{"formula": "N1 Ta1", "sg": "P-62m", "case": "brittle cleavage parallel to the (0001) crystallographic plane, ε-phase structure, a cut that shares one atomic plane's atoms between the two sides, with N outermost on one side and Ta and N on the other", "xc": "r2SCAN meta-GGA", "remark": "r2SCAN probably overstates the clean faces' magnetism; this cut was chosen for its relaxed work, and a flat one may break fewer bonds", "maximum atomic moment m_max at a rigid cleavage opening of 1.4 Å [Bohr magnetons]": 0.15, "maximum atomic moment m_max at a rigid cleavage opening of 1.9 Å [Bohr magnetons]": 0.16, "maximum atomic moment m_max at a rigid cleavage opening of 2.6 Å [Bohr magnetons]": 0.20, "maximum atomic moment m_max at a rigid cleavage opening of 3.6 Å [Bohr magnetons]": 0.22, "maximum local magnetic moment at large rigid separation [Bohr magnetons]": 0.24}
{"formula": "Ru", "sg": "P63/mmc", "case": "cleavage through a sheet of As on Ru sites in the (0001) plane, 3.95 As per nm² or 1 per 4 primitive cells of the plane, neutral cell, cut between atomic planes 2.13 Å apart", "xc": "r2SCAN meta-GGA", "remark": "r2SCAN probably overstates the clean faces' magnetism", "maximum atomic moment m_max at a rigid cleavage opening of 0.65 Å [Bohr magnetons]": 0.40, "maximum atomic moment m_max at a rigid cleavage opening of 0.9 Å [Bohr magnetons]": 0.52, "maximum atomic moment m_max at a rigid cleavage opening of 1.4 Å [Bohr magnetons]": 0.60, "maximum atomic moment m_max at a rigid cleavage opening of 2.2 Å [Bohr magnetons]": 0.63, "maximum local magnetic moment at large rigid separation [Bohr magnetons]": 0.62}
{"formula": "Ti", "sg": "P6_3/mmc", "case": "freestanding 0.7-nm-thick (0001)-oriented thin film, 3 atomic layers", "xc": "PBEsol on rescaled r2SCAN geometries", "remark": "functionals differ widely on its moments", "highest atom-resolved magnetic moment [Bohr magnetons]": 0.44, "lowest site magnetic moment (largest moment taken as positive) [Bohr magnetons]": -0.10, "signed sum of atomic magnetic moments in the 3-atom cell [Bohr magnetons]": 0.78}